First-principles data

bare Cu(111), reaction RuO4 → RuO3* + O* at a full inhibitor layer of butylamine (bound by BuNH2 → C4H10N* + ½ H2; 6.1 per nm²), less one molecule per cell,, 1.48 nm² cell, gas at 10 Pa by transition-state theory on r2SCAN+rVV10 (remark: not checked against measurements; from a constrained structure, not a true saddle; with estimated vibrations) → Arrhenius activation energy of the reaction from the adsorbed state at 250 °C 0.54 eV, log₁₀ of the Arrhenius prefactor for the surface reaction starting from the adsorbed state, in s⁻¹, at 250 °C 13.2, common logarithm of the forward reaction rate coefficient (per second, from the adsorbed state) at 250 °C 8.0, lg(k_rev/s⁻¹), T = 250 °C 12.6, log10(r_fwd / s⁻¹) per site at 250 °C, reverse reaction neglected 4.3
amorphous Si3N4 with surface densities of 4.3 NH2 and 4.3 NH per nm², reaction [C5H7O2]* + Ru(EtCp)2 → EtCp* + [C5H7O2]Ru(EtCp) (Ru(EtCp)2 = bis(ethylcyclopentadienyl)ruthenium) at a full inhibitor layer of acetylacetone (enol) (bound by Hacac + NH2* → C5H7O2* + NH3; 3.4 per nm²), 1.16 nm² surface unit cell, gas-phase pressure of 10 Pa by transition-state theory on rev-vdW-DF2//r2SCAN+rVV10 (remark: not checked against measurements; from a constrained structure, not a true saddle; its edge-sharing tetrahedra may be unusually reactive; one patch of a glass that a learned potential made; the final products' energy is unknown; the slab has a lower form; with estimated vibrations) → log10 of the net turnover frequency in s⁻¹ at 150 °C, neglecting competing reactions -84.4, log10 of the net turnover frequency in s⁻¹ at 250 °C, neglecting competing reactions -68.5, log10 of the net turnover frequency in s⁻¹ at 350 °C, neglecting competing reactions -57.7
W at the Σ3 (112)[1-10] CTB in BCC Mo, solute in place of Mo, solute density per area 8.22 nm⁻² by r²SCAN (remark: the solute's site lies off the boundary plane) → nearest-neighbor W-W distance (shortest) 2.73 angstrom, closest W-Mo approach 2.77 angstrom, Bader-analysis charge state of the tungsten solute (negative = electrons gained) -0.15 e, dilation normal to the GB plane relative to the clean GB 0.01 angstrom
gas-phase reaction GaBr3(NMe3) → GaBr3 + NMe3 by PBE0-D3(BJ) → interatomic distance from gallium to the nitrogen atom of the leaving ligand in the reactant 2.073 angstrom, Σ(Wiberg-Mayer bond orders) to the leaving ligand 0.45, relaxed force constant of the bond that breaks 123 N/m, q_Bader(leaving ligand) in the reactant 0.17 e, electronic dissociation energy to unrelaxed fragments 200 kJ/mol